Formula, Symmetry, Theory, Heat of formation [eV per atom]
LaSnO, #129, HSE06+D3, -2.34
ZrSnSe4, P-3m1, r2SCAN+rVV10, -1.01
BaPt(AsO₄)₂, #12, r²SCAN, -1.57
Ba₁₅SnO₄F₂₄, #8, PBE0, -3.68